Simulation summary

Q: What does r2SCAN give for an O atom (bonded to 4 In; 3.06 Å from the defect) at an O vacancy holding two H (charge +2; as one H on metal and a hydroxyl; the missing O was bonded to 3 In; nearest metals In at 2.0 Å, In at 2.3 Å, In at 2.6 Å, In at 2.9 Å and In at 3.3 Å) in amorphous In-Ga-Zn-O (In:Ga:Zn = 5:1:6) (remark: not checked against measurements; a learned potential made the glass; without the cell's charged background, about 0.2 eV higher per unit of positive charge; with the core hole its sign may differ)?
A: The O 1s binding energy shift in the initial-state approximation, relative to the O mean in the pristine film is 0.66 eV and the initial-state O 1s core-level binding energy shift relative to the same atom in the defect-free structure is 0.01 eV.

Q: What does RPBE//rev-vdW-DF2 give for adsorbed Si₃H₈ + adsorbed I → adsorbed SiH₃SiH₂SiH₂ + adsorbed HI on Si-terminated Mo₃Si(110)?
A: The activation energy E_a (reference: reactants adsorbed separately) is 1.27 eV.

Q: What does r2SCAN give for Pt(In) in bixbyite In₂O₃ (S6-symmetric In site, charge +1)?
A: The off-centre shift of platinum relative to the lattice site is 0.00 Å.

Q: What does PBE0-D3(BJ) give for the gas-phase reaction Mo(acac)3 + NH3 → Mo(NH2)(acac)2 + Hacac (acac: acetylacetonato) (remark: not checked against measurements; the saddle lies below the separated products; the barrier from the reactants' complex may be much higher)?
A: The enthalpy of activation, ΔH‡, at T = 298 K for a single step, with separated reactants as the zero of enthalpy is 124.3 kJ/mol and the entropy of activation at 298 K and 1 bar (elementary step, from separated reactants) is -135 J/(mol K).

Q: What does r2SCAN give for hydrogen interstitial defect in amorphous In-Ga-Zn oxide of metal composition In:Ga:Zn = 2:3:1 (charge -1, with H bonded to In at 1.82 Å, Ga at 1.85 Å, and 2.43 Å from the nearest O) (remark: a learned potential made the glass; this method's wavenumbers just missed their lab check)?
A: The highest H vibrational frequency in the harmonic approximation is 1567 1/cm and the net Bader charge of H is -0.47 e.

Q: What does ωB97M-V//ωB97X-D3(BJ) give for the gas-phase ion-pair formation e⁻ + W(CO)2(NO) → W(CO)2⁺ + NO⁻ + e⁻ (remark: not checked against measurements; unsure, as CCSD(T) disagrees; a ground state's spin is unsure)?
A: The thermodynamic threshold energy at 0 K is 9.94 eV.

Q: What does r2SCAN give for a Zn atom (neighbours O at 1.89, 2.02 and 2.07 Å; H at 1.58 Å; nearest metal Zn at 2.86 Å; 1.58 Å from the defect) at interstitial H (charge -1; as H on metal; nearest metals Zn at 1.6 Å, Zn at 1.9 Å, Zn at 2.4 Å, Zn at 2.4 Å and Zn at 2.9 Å) in amorphous In-Zn oxide (In:Zn = 1:5) (remark: such values missed their lab check; a learned potential made the glass; usually not the lowest form at this charge)?
A: The ⁶⁷Zn C_Q is -20.3 MHz and the EFG tensor asymmetry is 0.80.

Task: estimate the HSE06-D3(BJ)//r²SCAN+rVV10 result for the reaction N (adatom) + Sb (top layer) → N (top layer) + Sb (adatom) (an adatom's exchange into the top layer) on clean GaSb(110) surface (1.58 nm² cell) (remark: not checked against measurements; other bonds change too).
Answer: E_a 0.60 eV and reverse activation barrier E_a(rev) 0.23 eV

Q: What does PBE0-D3(BJ) on r²SCAN+rVV10 geometries give for the reaction Mg-O + H2O → Mg-OH + H-O of one molecule with one Mg-O bond in vitreous MgAl₂O₄ (at one 2.05 Å bond picked as typical, with the attacked Mg bonded to 5 O, and the leaving O to 3 Al and 1 Mg at angles of 96°, 111° and 114° to the bond) (remark: barely checked against measurements; a learned potential made the glass; other bonds change too; probably about 0.2 eV too low, to judge by coupled cluster on molecules; the search is unsure in glasses with a metal; the attacked bond doesn't fully break)?
A: The ΔE‡ (relative to the separated gas molecule and glass) is 0.70 eV.

Task: estimate the optB88-vdW//r²SCAN+rVV10 result for the reaction [C6H4N3]* + Mo(CO)6 → [C6H4N3]Mo(CO)5* + CO at a full inhibitor layer of benzotriazole (bound by benzotriazole + NH2* → C6H4N3* + NH3; 3.4 per nm²), less one molecule per cell, on amorphous Si₃N₄ with 4.3 NH₂ and 4.3 NH per 100 Å² of surface (1.16 nm² cell) (remark: not checked against measurements; an unconfirmed saddle; its edge-sharing tetrahedra may be unusually reactive; one patch of a glass that a learned potential made; the slab has a lower form).
Answer: ΔE_TS (vs. separated reactants) 0.43 eV and activation barrier from the adsorbed state 1.33 eV

Q: What does PBEsol on HSE06 geometries give for P(O) in m-HfO₂ (charge 0, spin 1/2, on the O site with 3 Hf at a mean 2.08 Å, about C1 symmetry, nucleus: Hf with 6 O at 2.03 to 2.24 Å and 1 P at 2.75 Å, 2.75 Å from the atom with the most spin) (remark: this charge is never the stable one; the isotropic part lacks core polarization)?
A: The isotropic hyperfine coupling constant of ¹⁷⁷Hf is 20.7 MHz and the b(¹⁷⁷Hf) in A∥ = a + 2b is 2.86 MHz.

Task: estimate the PBEsol on r²SCAN geometries result for V solute atom at an Ti lattice site near the I2 SF on (0001) of Ti [P6₃/mmc, hexagonal] (remark: not checked against measurements; this method finds another magnetic state).
Answer: segregation energy at the site closest to the fault plane (negative = bound) -0.076 eV

Task: estimate the r²SCAN-D4/SMD//B3LYP-D4 result for the aqueous cleavage of the Si-O bond of Si(CH3)3-OSi(OH)3 (a cluster model of a silylated oxide or low-k film) by water (helped by NH4⁺) (3 further explicit waters, etchant at 1 mol/L, direct path with no adduct) (remark: this method missed its lab check).
Answer: Gibbs free energy barrier at 25 °C (largest rise from the reactants or any preceding minimum) 124.2 kJ/mol and log10 of the pseudo-first-order Eyring rate constant per bond in s⁻¹ at 25 °C and 1 mol/L etchant -9.0

Task: estimate the ωB97M-V//ωB97X-D3(BJ) result for the reaction NiF₂(g) + e⁻ → NiF⁺(g) + F⁻(g) + e⁻ (remark: not checked against measurements).
Answer: thermodynamic threshold energy at 0 K 10.91 eV

Task: estimate the ωB97M-V//ωB97X-D3(BJ) result for the gas-phase dissociative electron attachment e⁻ + c-C4H7F → C4H7⁻ (SMILES [CH]1CCC1) + F (parent molecule: fluorocyclobutane) (remark: not checked against measurements).
Answer: thermodynamic threshold energy at 0 K 5.11 eV

Q: What does transition-state theory on optB88-vdW//r²SCAN+rVV10 give for the reaction [C2H5O]* + HfCl4 → Cl* + [C2H5O]HfCl3* at a full inhibitor layer of ethanol (bound by EtOH + OH* → C2H5O* + H2O; 4.5 per nm²) on hydroxylated monoclinic ZrO2(-111), with 4.5 bridging OH per nm² (1.33 nm² cell, gas at 10 Pa) (remark: not checked against measurements; from a constrained structure, not a true saddle; with estimated vibrations)?
A: The lg(k/s⁻¹) for the reaction starting from the adsorbed state, 250 °C is 11.5 and the log10 of the reactive sticking probability at 250 °C is -0.9.

Task: estimate the r²SCAN+rVV10 result for tetrakis(dimethylamido)zirconium adsorbed on bare Cu(111) surface (0.88 nm² cell) (remark: crowded by its periodic images).
Answer: difference in cell dipole moment, after minus before adsorption (positive if its positive end points outward) 0.76 e Å, Δφ on adsorption -1.56 eV, ZPE correction to the adsorption energy 0.06 eV and adsorption entropy from harmonic vibrational frequencies at 250 °C and 1 bar -280 J/(mol K)

Q: What does rev-vdW-DF2 give for RhCl(CO)₂* dissociation into RhCl(CO)* and CO* on Cl-precovered Rh(111) (6.0 Cl/nm²) (1.01 nm² cell)?
A: The Rh-C bond length in the transition state (breaking bond) is 2.80 Å, the modulus of the imaginary harmonic frequency of the transition structure on a rigid slab is 178 1/cm, the net QTAIM charge on the adsorbate in the transition state is -0.36 e and the ΔZPE‡ (forward) is -0.02 eV.

Task: estimate the PBE0-D3(BJ)/SMD//B3LYP-D4 result for the aq. reaction producing H₂O + Ge(SiH₃)(OSiH₃)₃ from H₂O₂ + Ge(SiH₃)₂(OSiH₃)₂ (undissociated molecules at 1 mol/L in pure water, no explicit solvent) (remark: checked against only a few measurements).
Answer: free energy of reaction ΔG_r (T = 25 °C) -434.2 kJ/mol

Task: estimate the ωB97M-V//ωB97X-D3(BJ) result for gaseous HfCl3(NSi2H6) (name: trichloro(disilylamido)hafnium).
Answer: Hf-centred 5d character of the orbital holding the additional electron in the structurally relaxed anion 61 %, Hf-centred 6s character of the orbital holding the additional electron in the structurally relaxed anion 20 %, Cl-centred 3p character of the orbital holding the additional electron in the structurally relaxed anion 7 %, fraction of the relaxed anion's excess-electron orbital outside the occupied free-atom shells 8 % and r.m.s. radius of the attached electron's orbital in the geometry-optimised anion 1.8 Å

Task: estimate the r²SCAN-D4/SMD//B3LYP-D4 result for Si-N bond scission by aqueous NH₃ in SiF₃-NHSiH₃ (a model cluster for Si3N4) (3 further explicit waters, etchant at 1 mol/L, associative path) (remark: this method missed its lab check).
Answer: fourth transition-state free energy with respect to infinitely separated reactants (silicon–nitrogen bond cleavage, 25 °C) -9.4 kJ/mol and Gibbs free energy of the product complex relative to the separated reactants at 25 °C -37.1 kJ/mol

Task: estimate the harmonic transition-state theory on RPBE//rev-vdW-DF2 result for the reaction AlH2(CH3)* → AlH2* + CH3* on Al-terminated γ-TiAl(110).
Answer: log₁₀ of the forward rate constant k_f (s⁻¹) at 200 °C 2.9, log₁₀ of the forward rate constant k_f (s⁻¹) at 300 °C 4.5, log₁₀ of the forward rate constant k_f (s⁻¹) at 400 °C 5.7, log10(k_rev/s⁻¹) at 300 °C, per site at unit coverages 7.9 and log10 of the reaction probability per incident gas molecule at 300 °C -0.3

Task: estimate the rev-vdW-DF2 result for the reaction Cu(hfac)2(g) + 2 Al(C2H5)3(g) → CuAl2(s) + 3/2 CF3CHCHC(CF3)O(g) + 6 C2H4(g) + HCHO(g) + 3/2 CO(g) + 3 HF(g) (hfac: hexafluoroacetylacetonate) (remark: this method missed its lab check, putting depositions too far uphill).
Answer: reaction energy (electronic) 5.14 eV, Δ_rG at 200 °C, p_i = 1 bar for every gas -2.69 eV, Δ_rG at 300 °C, p_i = 1 bar for every gas -4.18 eV and Δ_rG at 400 °C, p_i = 1 bar for every gas -5.65 eV

Task: estimate the r²SCAN+rVV10 result for the etch step (*Si)(*SiH)2SiH + HBr(g) → (*Si)(*SiH)SiHBr + *SiH2 (HBr breaking the Si-Si chain bond) on (110) surface of silicon with every outermost atom terminated by a single hydrogen atom (1.25 nm² cell) (remark: its k-points omit Γ, so the gap may be too wide).
Answer: highest occupied orbital energy of the initial slab on the absolute vacuum scale -5.31 eV and vacuum-aligned LUMO level of the starting slab -3.23 eV

Q: What does HSE06 on r²SCAN geometries give for a Ga atom (neighbours O at 1.82, 1.86 and 1.95 Å; H at 1.58 Å; nearest metal Ga at 2.91 Å; 1.58 Å from the defect) at an O vacancy holding one H (charge 0; as H on metal; the missing O was bonded to 2 Ga; nearest metals Ga at 1.6 Å, Ga at 1.9 Å, Ga at 2.6 Å, In at 3.2 Å and Ga at 3.5 Å) in amorphous In-Ga-O with In:Ga = 1:2 (remark: a learned potential made the glass; it may ionize in a larger cell; this form is never the stable one in HSE06)?
A: The integrated s spin density within the atom's PAW sphere is -0.008 electrons, the on-site p spin magnetisation within the PAW radius is 0.009 electrons and the d spin density integrated over the atom's PAW sphere is 0.017 electrons.

Q: What does ωB97M-V/C-PCM//B3LYP-D4 give for aqueous-phase Si–N bond cleavage by H2O in the silicon nitride model cluster Si(OH)₃-NH₂ (3 further explicit waters, in pure water, associative path) (remark: this method missed its lab check)?
A: The Gibbs free energy of association of the separated reactants into the reactant complex at 25 °C is 8.8 kJ/mol, the Gibbs free energy of the first transition state (Si-O bond formation and 2 H transfers) relative to the separated reactants at 25 °C is 53.3 kJ/mol, the ΔG of the adduct intermediate with respect to the separate reactants at 25 °C is -4.4 kJ/mol, the G_rel(TS2) at 25 °C (Si–N bond rupture, isolated reactants = 0) is 4.2 kJ/mol and the Gibbs free energy of the product complex relative to the separated reactants at 25 °C is -43.3 kJ/mol.

Task: estimate the transition-state theory on RPBE with r²SCAN+rVV10's prefactor result for a single Ru adatom on W(100) (remark: the same calculation in r2SCAN+rVV10 missed its lab check on barriers).
Answer: jump rate per path in the next-easiest direction after the easiest at 25 °C 3.3e-12 s⁻¹, jump rate per path in the next-easiest direction after the easiest at 100 °C 2.1e-07 s⁻¹, jump rate per path in the next-easiest direction after the easiest at 250 °C 0.060 s⁻¹ and jump rate per path in the next-easiest direction after the easiest at 400 °C 65 s⁻¹

Task: estimate the RPBE on r²SCAN+rVV10 geometries result for one cesium atom on a free-standing graphene sheet with a double-vacancy defect (remark: not checked against measurements).
Answer: through-plane migration barrier across the sheet from the landing site 8.33 eV

Task: estimate the B3LYP-D4/C-PCM with no outer waters result for the aqueous [Hf(HO₂)(OH)₃(H₂O)₂] complex (distorted pentagonal bipyramidal, singlet, ligand bound by 1 O and 1 OH, protonated at coordinated O; ligand, in any protonation state: peroxide).
Answer: highest vibrational wavenumber in the harmonic approximation 3852 1/cm

Q: What does transition-state theory on ωB97M-V//r²SCAN+rVV10 give for the reaction O-H* + MoO2Cl2 → O-MoO2Cl* + HCl at a full inhibitor layer of hexamethyldisilazane (bound by SiMe3(NHSiMe3) + H* → SiC3H9* + SiC3H11N; 2.8 per nm²) on amorphous SiO2 with 4.1 OH per nm² (1.45 nm² cell, gas at 10 Pa) (remark: not checked against measurements; one patch of a glass that a learned potential made; the slab has a lower form; with estimated vibrations)?
A: The log10 of the net rate per site in s⁻¹ at 250 °C, ignoring competing reactions is -7.4, the log10 of the net rate per site in s⁻¹ at 400 °C, ignoring competing reactions is -6.1 and the log10 of the net rate per site in s⁻¹ at 550 °C, ignoring competing reactions is -5.1.

Q: What does r²SCAN-D4/SMD//B3LYP-D4 give for the aqueous cleavage of the B-O bond of BF2-OSi(OH)3 (a cluster model of borosilicate glass) by OH⁻ (3 further explicit waters, etchant at 1 mol/L, associative path) (remark: this method missed its lab check; the change with temperature is unreliable; rough, as its top isn't a saddle)?
A: The log10 of the pseudo-first-order Eyring rate constant per bond in s⁻¹ at 80 °C and 1 mol/L etchant is 0.0.

Q: What does PBEsol give for H solute at the Σ13 (314̄0)/[0001] symmetrical tilt grain boundary of hcp Ru (one solute atom per 0.83 nm²) (remark: the same calculation in r2SCAN missed its lab check)?
A: The E_seg,min (from a bulk Ru interstitial site, negative if bound) is -0.21 eV.